Calculated properties

AlH(CH3) adsorbed on the Rh-precovered (15.8 nm⁻²), Al/Rh-terminated (110) surface of RhAl, cell cross-section 1.01 nm^2 by rev-vdW-DF2 (remark: a bond is so stretched that an adsorbate may be little more than its pieces; a pose with a barely broken bond is lower; an adsorbed state may be short-lived) → shortest Al–Rh bond length between adsorbate and surface 2.42 Å, shortest H–Rh bond length between adsorbate and surface 1.60 Å, Al–C bond length in the adsorbate 1.95 Å, C–H bond length in the adsorbate 1.10 Å
Pca2₁ ZrO2 with an uncompensated oxygen-vacancy concentration of 1.56% of the O sublattice, (001)-oriented film, -2% biaxial strain, Zr32O63 supercell by GGA-PBEsol (remark: not checked against measurements) → calculated VBM–CBM gap (counting any defect levels) 1.41 eV
a-Ta2O5 surface, OH coverage 4.7 nm⁻², reaction O-H* + O-Ti(OiPr)3* → (O)2Ti(OiPr)2* + iPrOH (later ligand exchange; following O-H* + Ti(OiPr)4 → O-Ti(OiPr)3* + iPrOH; the grafted Ti is bonded to two O and one OH of the surface), periodic surface cell, 1.27 nm² by transition-state theory on ωB97M-V//r2SCAN+rVV10 (remark: r2SCAN+rVV10 missed its lab check on barriers; one patch of a glass that a learned potential made; the products lie above the transition state) → log10 of the rate coefficient in s⁻¹ for crossing the barrier from the path's starting point at 100 °C 10.1, log10 of the rate coefficient in s⁻¹ for crossing the barrier from the path's starting point at 200 °C 10.6, log10 of the rate coefficient in s⁻¹ for crossing the barrier from the path's starting point at 300 °C 10.9, log10 of the rate coefficient in s⁻¹ for crossing the barrier from the path's starting point at 400 °C 11.2
fluorinated α-Al2O3 (0001) surface with an F coverage of 15.3 nm⁻², ligand transfer F* + B(CH3)3 → CH3* + BF(CH3)2, which hands CH3 to a top Al atom (originally bonded to 3 O and 3 F), 1.37 nm^2 surface supercell by r2SCAN+rVV10 (remark: not checked against measurements; a surface atom is also pulled from its site) → reaction energy from the separated reactants to the adsorbed products, before desorption 2.06 eV
amorphous-phase AlF3, reaction Al(NH3)* + NH3(g) → Al(NH3)2* at a top Al atom (originally bonded to 5 F), 1.39 nm^2 surface supercell by rev-vdW-DF2//r2SCAN+rVV10 (remark: not checked against measurements; a state may be metastable; one site of one small amorphous model) → reaction energy ΔE for taking up the ligand -0.97 eV
Ba-doped Sr5Ti4O13 (Ruddlesden-Popper phase, 1 Sr replaced per 2 formula units), stress-free, space group Amm2, the ideal Ruddlesden-Popper cell's axes a ≤ b by r2SCAN+rVV10 (remark: not checked against measurements; its symmetry isn't settled) → a 3.906 Å, b-axis lattice constant 3.906 Å, c 35.954 Å, formula unit volume Vfu 274.23 Å³, mean bridging-anion bond angle between neighbouring octahedra 179.0 degrees
Si3H8* → SiH3SiH2* + SiH3* on the (100) face of CoSi, Co/Si-terminated, with 2.6 acac nm⁻² preadsorbed, 1.56 nm² cell, acac: acetylacetonate by r2SCAN+rVV10//rev-vdW-DF2 (remark: not checked against measurements; an adsorbate has partly split; it may split as it lands; the slab's lower magnetic state isn't used) → ΔrE for separately adsorbed species 0.39 eV
wurtzite aluminum nitride, O–Li defect pair (O_N–Li_Al), charge +1, spin 1, about Cs symmetry, nucleus: Al with 4 N at 1.87 to 1.92 Å, 1.92 Å from the atom with the most spin, mean of 2 alike by DD-PBE0 on HSE06 geometries → aluminum-27 nuclear quadrupole coupling eQV_zz/h 6.25 MHz, spin-up minus spin-down electron count in the atom's Voronoi cell 0.002 electrons
wurtzite GaN (P63mc), Ca on Ga's site next to Mn on Ga's site, charge 0, spin 3/2, about Cs symmetry, nucleus: Mn with 4 N at 1.77 to 1.93 Å, part of the defect and with the most spin by r2SCAN on HSE06 geometries → spin-up minus spin-down electron count in the atom's Voronoi cell 2.839 electrons
aqueous conversion of [Sc(C5H7O2)(OH)(H2O)3]⁺ (octahedral, singlet, ligand bound by 2 carbonyl O) to [Sc(C5H7O2)(OH)(H2O)4]⁺ (pentagonal bipyramidal, singlet, ligand bound by 2 carbonyl O), balanced by liquid water; ligand, in any protonation state: acetylacetonate by ωB97M-V/SMD//B3LYP-D4 with no outer waters (remark: not checked against measurements) → standard Gibbs free energy change at 25 °C 12.7 kJ/mol
Nb-substituted R3m InGaZnO4 (In-site fraction 6.25%, dopant density 7.7×10²⁰ cm⁻³), layered crystal, Ga and Zn never sharing a layer, neutral dopant supercell, cell not relaxed after doping (undoped r2SCAN lattice), 3m site, no spin-orbit by r2SCAN meta-GGA (remark: the same calculation in HSE06 missed its lab check; another form is close in energy, and other methods may prefer it; its carriers are neither clearly free nor bound) → calculated energy gap change due to doping, between the band edges of host character 0.016 eV
nitrogen loss from adsorbed HfNF3 (HfNF3* → HfF3* + N*) on the Hf/N-terminated HfN(100) slab by rev-vdW-DF2 (remark: this method puts whole depositions too far uphill) → ΔrE for separately adsorbed species 2.65 eV
SiHCl2 adsorbate on the NiSi(111) slab with mixed Ni–Si termination and a pre-existing Cl adlayer of 6.9 atoms/nm², cell cross-section 1.16 nm^2 by rev-vdW-DF2 → shortest Si–Ni bond length between adsorbate and surface 2.22 Å, shortest adsorbate-surface Si-Si bond length 2.58 Å, shortest H–Si bond length between adsorbate and surface 1.70 Å, Cl–Si bond length in the adsorbate 2.06 Å, Si–H bond length in the adsorbate 1.68 Å
a-In–Ga–Zn–O with cation ratio In:Ga:Zn = 3:1:1, O atom (bonded to 3 In at 2.05 to 2.18 Å), quenched sample no. 8, free of defects by LAK on r2SCAN geometries (remark: such values missed their lab check; a learned potential made the glass) → ¹⁷O quadrupole coupling C_Q (eQV_zz/h) 4.70 MHz
thermal ALD of Ir on Ir(111) from Ir(hfac)(CO)2, then H2O2, doses: 10 Pa for 2 s then 100 Pa for 10 s, with 5 s purges, hfac: hexafluoroacetylacetonate by a mean-field microkinetic model on optB88-vdW//rev-vdW-DF2 (worse than guessing on published processes) (remark: this model missed its lab check; the model has no sink for the precursor's carbon, so any that stays limits growth; self-limited growth) → net Ir atom uptake per ALD cycle at 300 °C 2.5 atoms/nm²
cubic triniobium aluminide (Pm-3n), freestanding 0.2-nm-thick (100)-oriented thin film, 1 atomic layer, both faces Al/Nb-terminated, T = 300 K, current along the less conductive in-plane <100> axis by PBEsol on rescaled r2SCAN geometries (remark: not checked against measurements; functionals differ widely on its moments) → ballistic conductance divided by width (Gb/W) 1.66 G₀/nm, ballistic conductance per unit cross-sectional area 0.662 ×10¹⁵ S/m², bulk-normalized ballistic conductance per area 0.685, σ/σ_bulk in the constant relaxation time approximation with τ = τ_bulk 0.938, ratio of majority-spin to total ballistic conductance 29 %